Calculated properties

Task: estimate the r2SCAN+rVV10 result for the etch step (*O)3Si(OH) + HCl(g) → (*O)3SiCl + H2O(g) (HCl replacing OH) on α-cristobalite SiO2(101) with 4.9 Q3 silanols per nm² (lateral cell area of 1.63 nm²).
Answer: d(Si–Cl) of the new bond in the product 2.02 Å

Task: estimate the r2SCAN+rVV10 result for the etch step (*Si)2(*SiF)Si• + HCl(g) → (*Si)2(*SiF)SiCl + H(g) (the dangling bond taking Cl from HCl) on (2×1) Si(100) with one fluorine atom chemisorbed on each atom of the surface dimers (periodic slab with a lateral area of 1.18 nm²).
Answer: newly formed Si–Cl bond distance in the product state 2.06 Å

Task: estimate the r2SCAN+rVV10 result for the etch step (*N)3Si(NH2) + HCl(g) → (*N)2SiCl(NH2) + *NH (HCl breaking the Si-N back bond) on amorphous Si3N4 with 4.3 NH2 and 4.3 NH per nm² (1.16 nm² cell, Si site starting with 1.73, 1.73, 1.79 and 1.79 Å bonds to N) (remark: its edge-sharing tetrahedra may be unusually reactive; one patch of a glass that a learned potential made; one site of one small amorphous model; the surface is metastable, as it has a lower form).
Answer: d(Si–Cl) of the new bond in the product 2.15 Å and d(N–H) of the new bond in the product 1.02 Å

Q: What does r2SCAN+rVV10 give for the etch step (*Ge)(*GeH)(*Si)SiH + HCl(g) → (*Ge)(*GeH)(*Si)SiCl + H2(g) (HCl replacing H) on 2×1-reconstructed Si0.5Ge0.5(100) surface, one H per dimer atom (initial bond lengths at one Si site: Si–H 1.49 Å, Si–Si 2.36 Å, Si–Ge 2.40 and 2.45 Å, cell area 1.22 nm²) (remark: one random arrangement of the alloy)?
A: The d(Si–Cl) of the new bond in the product is 2.08 Å.